Simulation summary

crystal & case & theory & remark & result \\
\hline
reaction MoH2Cp2* → MoHCp2* + H* on Mo(110) precovered with 1.7 (Cp) per nm² & slab cell with a surface area of 1.75 nm² & r2SCAN+rVV10//rev-vdW-DF2 & the same calculation in rev-vdW-DF2 missed its lab check on clean surfaces' barriers & E$_{TS}$ − E$_{IS}$, with the adsorbed reactant as initial state 0.44 eV; transition-state energy relative to the gas-phase reactant -4.16 eV \\
elementary step CH$_{3}$CH$_{2}$CHCH$_{2}$* + * → CH$_{3}$CHCHCH$_{2}$* + H* on Rh(111) & - & rev-vdW-DF2 & this method missed its lab check & E$_{TS}$ − E$_{IS}$, with the adsorbed reactant as initial state 0.28 eV; transition-state energy relative to the gas-phase reactant -1.08 eV \\
reaction Ru(PhEt)* → Ru(cyclo[C(CHCH3)CHCHCHCHCH])* + H* on Ru(0001) & PhEt: ethylbenzene & RPBE//rev-vdW-DF2 & - & E$_{TS}$ − E$_{IS}$, with the adsorbed reactant as initial state 1.13 eV \\
reaction Ir(cod)(Cp)* → Ir(cod)* + (Cp)* on Ir(111) & cod: 1,5-cyclooctadiene & RPBE//rev-vdW-DF2 & the saddle is mainly another motion than the bond's breaking; the reactant is unbound in this method, so this means little & E$_{TS}$ − E$_{IS}$, with the adsorbed reactant as initial state 1.25 eV \\